DFT results

formula; case; method; remark; C 1s core-level shift (CLS) referenced to C with 3 H and one In as bonded neighbors in the free TMIn molecule [eV]; initial-state part of the C 1s shift (relative to C bonded to 3 H and In in gaseous InMe3) [eV]; final-state (screening) part of the C 1s shift (relative to C bonded to 3 H and In in gaseous InMe3) [eV]
amorphous SiO2 after drying, with 1.4 free OH/nm² and exposed, strained Si centers; "C atom (in C2H6In; bonded to 3 H and In; one of 2 alike) of reacted InMe3 (split into C2H6In (on O) and CH3 (on Si)), adsorbed at a surface density of 0.69 × 10¹⁴ per cm²"; r2SCAN ΔSCF on r2SCAN+rVV10 geometries; "not checked against measurements; one small patch, and a learned potential made the glass; the surface is metastable, as it has a lower form; other products may be lower"; 0.33; 1.08; -0.75